r²SCAN predicts that AlN$_3$Sc$_2$ (P$\bar{3}$m1) (+2% uniaxial deformation along [11$\bar{2}$0]) has a strain-induced change in total energy of 4.767 meV/atom and a tension-positive uniaxial stress of 7.258 GPa. MACE-MPA-0 (machine-learned potential) gives AlB$_2$GaN$_4$ (P3m1) (+0.75% biaxial strain parallel to (0001)) a strain-induced change in total energy of 1.564 meV/atom and an average in-plane stress (σ$_{xx}$ + σ$_{yy}$)/2 (tensile > 0) of 3.949 GPa. GGA-PBEsol predicts that Al$_2$GaIn$_3$Sb$_6$ (Cm) (+2.4% uniaxial deformation along [100], cell otherwise fixed) has a strain-induced change in total energy of 4.637 meV/atom and a tension-positive uniaxial stress of 1.946 GPa. rev-vdW-DF2 gives WMoSe2Te2 (P-6m2) (+2% uniaxial strain along [11-20], other dimensions held) a strain-induced change in total energy of 4.133 meV/atom and a tension-positive uniaxial stress of 2.899 GPa. MACE-MPA-0 (machine-learned potential) predicts that theta-alumina (C2/m) (+2.4% uniaxial deformation along [001], cell otherwise fixed) has a strain-induced change in total energy of 6.641 meV/atom and a tension-positive uniaxial stress of 8.953 GPa. GGA-PBE predicts that monoclinic hafnium oxide (-1.5% biaxial strain parallel to (100)) has a strain-induced change in total energy of 7.146 meV/atom and an average in-plane stress (σ$_{xx}$ + σ$_{yy}$)/2 (tensile > 0) of -6.322 GPa. MACE-MPA-0 (machine-learned potential) predicts that ordered CdS$_{0.5}$Se$_{0.5}$ (P3m1) ((0001) in-plane biaxial strain of -3.6%, no out-of-plane cell relaxation) has a strain-induced change in total energy of 24.70 meV/atom and an average in-plane stress (σ$_{xx}$ + σ$_{yy}$)/2 (tensile > 0) of -4.204 GPa. GGA-PBE gives Ga$_2$O$_5$Si (Pnnm) (-0.5% biaxial strain parallel to (010)) a strain-induced change in total energy of 0.537 meV/atom and an average in-plane stress (σ$_{xx}$ + σ$_{yy}$)/2 (tensile > 0) of -1.175 GPa. PET-MAD-S 1.6 (machine-learned potential) gives an isolated sheet of ordered MoS$_{1.5}$Se$_{0.5}$ (biaxially strained in plane by -1%) a strain-induced change in total energy of 3.115 meV/atom and an avg. in-plane σ$_{2D}$ (tension > 0) of -1.718 N/m. PET-OMat-S+D3(BJ) (machine-learned potential) gives MoSeTe (R3m) (+2.4% biaxial strain parallel to (0001)) a strain-induced change in total energy of 14.31 meV/atom and an average in-plane stress (σ$_{xx}$ + σ$_{yy}$)/2 (tensile > 0) of 4.264 GPa. DFT-LDA predicts that Mg$_2$O$_6$SiTi (R3) (+2% uniaxial deformation along [0001]) has a strain-induced change in total energy of 3.281 meV/atom and a tension-positive uniaxial stress of 5.531 GPa. MACE-MPA-0 (machine-learned potential) predicts that zinc metastannate (C2/m) (+3% uniaxial deformation along [001]) has a strain-induced change in total energy of 3.875 meV/atom and a tension-positive uniaxial stress of 3.297 GPa.